First-principles data

We ran PET-OMAD-S (machine-learned potential) on Zn₃Zr₂Hf [I4/mmm] (I4/mmm order with 67% unlike pairs) and found that its v_t (polycrystal) is 2.049 km s⁻¹ and its Debye temperature from elastic wave velocities is 263.4 K.
We ran MACE-MPA-0 (machine-learned potential) on Au₂SrBa₃O [Cmme] and found that its v_t (polycrystal) is 1.577 km s⁻¹ and its Debye temperature from elastic wave velocities is 162.7 K.
When AlGa₂P₃ [C222] is calculated with GGA-PBEsol, the v_t (polycrystal) is 3.764 km s⁻¹ and the Debye temperature from elastic wave velocities is 456.8 K.
When CoAu₂MgC [P4/mmm] (on the lattice of MgRh2CoC) is calculated with r²SCAN, the v_t (polycrystal) is 2.220 km s⁻¹ and the Debye temperature from elastic wave velocities is 323.4 K.
We ran GGA-PBEsol on Ir₉MnV₂ [P4/mmm] (remark: not the ground state) and found that its v_t (polycrystal) is 3.415 km s⁻¹ and its Debye temperature from elastic wave velocities is 471.5 K.
When CoPdSr₂Si₂ [P4̄m2] is calculated with GGA-PBEsol, the v_t (polycrystal) is 2.147 km s⁻¹ and the Debye temperature from elastic wave velocities is 247.7 K.
We ran SevenNet-l3i5 (machine-learned potential) on Ti2Rh2Co2ZnAl [Fmm2] and found that its v_t (polycrystal) is 2.208 km s⁻¹ and its Debye temperature from elastic wave velocities is 312.7 K.
We ran r²SCAN on Fe₂AgSbTe₄ [I4̄2m] (remark: not the ground state) and found that its v_t (polycrystal) is 1.404 km s⁻¹ and its Debye temperature from elastic wave velocities is 148.7 K.